{"formula": "S substituting for Co at the coincidence interface of Si-terminated CoSi2(111) with two sheets of graphene", "case": "one solute atom per 1.10 nm², matched at 3:7 surface cells, rotated by 10.9°, graphene strained by 0.1% and 0.1%", "xc": "RPBE+D4", "remark": "the same calculation in r2SCAN missed its lab check; an idealized interface, with no sites tried inside the graphene", "change in work of separation per solute atom (Rice-Wang model, solute left on the graphene surface, negative for embrittlement) [eV]": 4.46}
{"formula": "acetic acid adsorbed on TiN(111), with a full layer of O in the places of the next N, and H on one O in three", "case": "non-dissociative adsorption, θ = 1.08 nm⁻²", "xc": "r²SCAN+rVV10", "remark": "an idealized termination", "surface preparation energy (distortion to the adsorption geometry) [eV]": 0.10, "adsorbate deformation energy [eV]": 0.10, "adsorbate-slab interaction energy, excluding deformation energies [eV]": -1.17, "ΔE_c,nl on adsorption (nonlocal dispersion term) [eV]": -0.23}
{"formula": "clean m-HfO2(-111)", "case": "etch step CH3F(g) → CH3 (on 1 O) + F (on 1 Hf) (CH3F breaking its C-F bond), simulation cell with a 1.31 nm² cross-section parallel to the surface", "xc": "HSE06-D3(BJ)//r²SCAN+rVV10", "remark": "not checked against measurements", "E(TS) − E(adsorbed state) [eV]": 1.64, "energy of the transition state relative to the isolated reactants [eV]": 0.94, "energy barrier for the back reaction [eV]": 2.97}
{"formula": "Al(CH3)2Br* dissociation to Al(CH3)2* + Br* at the (321) surface of molybdenum", "xc": "rev-vdW-DF2", "remark": "the barrier may be too low, as DFT didn't follow the whole path", "Al–Br distance in the transition state, breaking bond [angstrom]": 3.71, "rigid-slab imaginary frequency at the first-order saddle point, given as a positive number [cm⁻¹]": 38, "net adsorbate charge at the transition state from Bader analysis [e]": -0.41, "ZPE difference between transition state and initial state [eV]": -0.02}